Simulation summary

At the r2SCAN+rVV10 level, Na₄HgSe₃ (space group Cc) shows a mean Bader charge (Na) of 0.84 e, a mean Bader charge (Hg) of 0.25 e and a mean Bader charge (Se) of -1.20 e. According to r2SCAN, MgPd6Zn (space group P4/mmm) has an absorption of a small sphere in water (400 to 700 nm) of 16 μm²/μm³ and an absorption of a small sphere in water (700 to 1350 nm) of 5.1 μm²/μm³. At the r2SCAN level, ScZr2Ir4Zn (space group R-3m) shows an absorption of a small sphere in water (400 to 700 nm) of 13 μm²/μm³ and an absorption of a small sphere in water (700 to 1350 nm) of 5.9 μm²/μm³. At the r2SCAN level, CaMg₃GeN₄ (space group Cm) shows a bulk modulus of 120 GPa. According to r2SCAN, Pt₃IrO₈ (space group P6₃mc) has a volume of 12 Å³ per atom. According to r2SCAN, ZnPt₂O₆ (space group P-31m) has a log moment slope with log volume of 0.04 and a hydrostatic bulk modulus of 144 GPa. According to r2SCAN+rVV10 shifted to the HSE06 gap, BaSr2Te3 (space group Immm) has a refractive index at long wavelengths of 2.33, an electronic permittivity of 5.42, a refractive index at 589 nm of 2.51, a birefringence at long wavelengths of 0.003, a birefringence at 589 nm of 0.006 and an onset of direct absorption at 1 per μm of 2.92 eV. At the r2SCAN+rVV10 level, SrCaNiGa (space group R3m) shows a colour CIELAB (L*) of 82, a colour CIELAB (a*) of -3, a colour CIELAB (b*) of 7 and a colour CIELAB (C*) of 8. At the r2SCAN level, TiMnRh₂ (space group P4/mmm) shows a unscreened plasma energy of free electrons of 2.28 eV, a least unscreened plasma energy over polarisations of 1.89 eV, a lowest plasmon of 9.93 eV, a sunlight absorbed by an opaque piece of 43 %, a daylight through a 10 nm film of 19 % and a width of hyperbolic range of 0.00 eV. At the r2SCAN level, CaCo₂Ga₃ (space group P6/mmm) (remark: metallic, and in good metals electrons carry most of the heat) shows a bulk over shear modulus of 1.67, a longitudinal sound speed of 5.30 km/s, a transverse sound speed of 3.06 km/s, a mean sound speed of 3.39 km/s, a Debye temperature of 401 K and a minimum lattice thermal conductivity of 1.0 W/(m K). According to r2SCAN+rVV10, K2PI5 (space group I4mm) has a volume of 42 Å³ per atom. According to r2SCAN, CaGaF₆ (space group Fm-3m) has a formation energy of -2.9 eV per atom. According to r2SCAN, BaYPd₂As₂ (space group P-3m1) has a mean Bader basin volume (Ba) of 26.7 Å³, a mean Bader basin volume (Y) of 15.2 Å³, a mean Bader basin volume (Pd) of 22.7 Å³ and a mean Bader basin volume (As) of 25.4 Å³. At the r2SCAN with spin–orbit coupling level, CsLuTe₂ (space group P6₃/mmc) shows a valence spin splitting of 0.00 meV, a valence spin splitting coefficient α of 0.00 eV Å, a conduction spin splitting of 0.00 meV and a conduction spin splitting coefficient α of 0.00 eV Å. At the r2SCAN shifted to the HSE06 gap level, CaNb(PO₄)₂ (space group C2/m) shows a refractive index at long wavelengths of 1.76, an electronic permittivity of 3.11, a refractive index at 589 nm of 1.80, a birefringence at long wavelengths of 0.057, a birefringence at 589 nm of 0.078 and an onset of direct absorption at 1 per μm of 2.49 eV. At the r2SCAN level, MoPt₃Zn₂ (space group P4/mmm) shows a colour CIELAB (L*) of 83, a colour CIELAB (a*) of -3, a colour CIELAB (b*) of 4 and a colour CIELAB (C*) of 5. At the r2SCAN+rVV10 level, C₁₄H₁₆CuN₆S₂ (space group Cmc2₁) shows a nearest neighbours (N–H) of 1.01 Å, a nearest neighbours (C–H) of 1.08 Å, a nearest neighbours (C–N) of 1.17 Å, a nearest neighbours (C–S) of 1.62 Å and a nearest neighbours (Cu–N) of 1.94 Å. According to r2SCAN with spin–orbit coupling, FeCo₇ (space group Im-3m) has a spin magnetisation of 2.14 T. At the r2SCAN level, Nd3NiGa10 (space group Pmmm) shows a bulk modulus of 86 GPa. According to r2SCAN, AcUN₃ (space group Pm-3m) has a r2SCAN gap without the coupling of 1.13 eV. According to r2SCAN, Y₂RuZn (space group Fm-3m) has a formation energy of -0.4 eV per atom. According to r2SCAN, TaPd₆Ag (space group P4/mmm) has a mean interband ε2 from 800 to 2500 nm of 20. According to r2SCAN, Y3Ni4Sn2Si2 (space group Immm) has a formation energy of -0.7 eV per atom. At the r2SCAN level, alumina (space group C2/c) shows an elastic constant (C44) of 163 GPa, an elastic constant (C55) of 164 GPa, an elastic constant (C66) of 174 GPa, an elastic constant (C15) of 16.2 GPa, an elastic constant (C25) of -0.3 GPa and an elastic constant (C35) of 16.8 GPa. At the r2SCAN level, Pt₆Cu₅Au (space group Immm) shows a permittivity at 633 nm (ε1) of -12 and a permittivity at 633 nm (ε2) of 18. According to r2SCAN, La₆RhGe₂S₁₄ (space group P1) has a nearest neighbours (Ge–S) of 2.18 Å, a nearest neighbours (Rh–S) of 2.46 Å and a nearest neighbours (La–S) of 2.81 Å. According to r2SCAN, TaMn4Rh (space group F-43m) has a largest spin moment within a sphere of 2.94 μB and a best other order less best altermagnet of -2.2 meV per magnetic atom. At the r2SCAN level, SrNi2GeP (space group I4mm) shows a volume of 17 Å³ per atom. According to r2SCAN, tetragonal silver tantalate has a formation energy of -2.2 eV per atom. At the r2SCAN+U shifted to the HSE06 gap level, TlFeW₂O₈ (space group P-3m1) shows a refractive index at long wavelengths of 1.94, an electronic permittivity of 3.76, a refractive index at 589 nm of 2.00, a birefringence at long wavelengths of 0.029, a birefringence at 589 nm of 0.029 and a Abbe number of 22. At the r2SCAN level, MoFe₂Ni (space group P4/mmm) shows a formation energy of 0.2 eV per atom. According to r2SCAN, PrFe₄B₄ (space group P4₂/n) has a shear modulus of 110 GPa, a Young's modulus of 268 GPa, a Poisson ratio of 0.21, a density of 6.86 g/cm³, a hydrostatic bulk modulus of 156 GPa and a universal anisotropy index of 0.24.